formula  symmetry  system  functional  volume [Å³ per atom]
ScVNbO<sub>6</sub>  P-1, no. 2  -  PBE+U  11.1
Y<sub>2</sub>Ag<sub>2</sub>MgSn  P3m1, no. 156  -  GGA-PBE  24.2
Mg<sub>3</sub>Se<sub>2</sub>Te  P3m1, no. 156  (0001) in-plane biaxial strain of +1.5%  PET-OMat-S (machine-learned potential)  29.8
Al<sub>3</sub>ScN<sub>4</sub>  P-43m, no. 215  under uniaxial strain of +0.8% in the [110] direction  PET-MAD-S 1.6+D3(BJ) (machine-learned potential)  11.3